When CdAsP (I212121) (temperature: 600, bands: hse06, carriers: holes, doping: 19) is calculated with strained cells' stresses (r²SCAN+rVV10), the longitudinal modulus used as AMSET input is 85 GPa.